DFT results

DFT-HSE06 gives Rh on the Ga site in wurtzite gallium nitride (P63mc, no. 186) (charge +1, spin 1/2, about C1 symmetry, nucleus: Ga with 4 N at 1.94 to 1.99 Å, 3.24 Å from the atom with the most spin) a ⁶⁹Ga quadrupole coupling constant of 12.5 MHz, a ηQ of 0.46, an integrated spin magnetization in the atom's Voronoi volume of 0.004 electrons, a l = 0 projected spin population in the atom's PAW sphere of 0.001 electrons, a site-projected net spin of p character (PAW sphere) of 0.004 electrons and a d-orbital spin population in the atom's PAW sphere of 0.001 electrons.